First-principles data

crystal & case & theory & remark & iridium 4f7/2 electron binding energy below the Fermi level after calibration against a single experimental peak [eV] & Ir 4f7/2 chemical shift referenced to the substrate's own Ir 4f7/2 line [eV] \\
\hline
bare Ir(111) & surface Ir atom (bonded to 9 Ir, and to Cl of the adsorbate; 0.1 Å above the adsorbate-free surface's top heavy atom) beside intact adsorbed SiMe3Cl, coverage 0.98 per nm² & RPBE ΔSCF on r2SCAN+rVV10 geometries & its lab check passed, but had no case like this; at best metastable, as a reacted form is lower & 60.50 & -0.30 \\